When Ta-site Pd in amorphous Ni50Ta50 (averaged over the different sites) is calculated with r2SCAN meta-GGA (remark: not checked against measurements; a learned potential made the glass; only 2 sites gave a value), the substitutional energy with respect to bulk palladium and bulk tantalum is -0.46 eV.
We ran RPBE on r2SCAN geometries on Ru-site Be in amorphous Ru70Ta30 (averaged over the different sites) (remark: not checked against measurements; a learned potential made the glass) and found that its substitutional energy with respect to bulk beryllium and bulk ruthenium is -0.34 eV.
We ran BEEF-vdW on rescaled rev-vdW-DF2 geometries on Ir in place of one Al atom 2.8 Å below the Al-terminated RuAl(100) surface (remark: the same calculation in rev-vdW-DF2 missed its lab check on pure metals) and found that its substitutional energy of Ir at the Al site (μ_Ir and μ_Al from the pure solids) is 2.11 eV and its seg. energy (ref. like site at depth 5.8 Å, negative favors this site) is -0.09 eV.
We ran RPBE on rescaled rev-vdW-DF2 geometries on Cu substituted for one Ti atom 0.2 Å below the TiN(100) surface (remark: the same calculation in rev-vdW-DF2 missed its lab check on pure metals) and found that its substitutional energy of Cu at the Ti site (μ_Cu and μ_Ti from the pure solids) is 4.01 eV and its seg. energy (ref. like site at depth 4.2 Å, negative favors this site) is -0.42 eV.